Calculated properties

Al4C2SSe in I-4
functional: DFT-PBEsol
harmonic average of the effective mass of holes over crystal directions: 0.429 m0
G$_{H}$: 63.74 GPa
Hill Young's modulus E$_{H}$: 160.6 GPa
C11: 169.4 GPa
C12: 78.64 GPa

Rh$_{3}$InBa$_{2}$O$_{8}$ in R3m
functional: DFT-PBEsol
remark: doubtful
harmonic average of the effective mass of holes over crystal directions: 2.767 m0

Mg4GeSe3S2 in Cm
functional: TASK
harmonic average of the effective mass of holes over crystal directions: 0.187 m0

Cu2GeCl6 in R-3
functional: DFT (LDA)
remark: doubtful
harmonic average of the effective mass of holes over crystal directions: 1.927 m0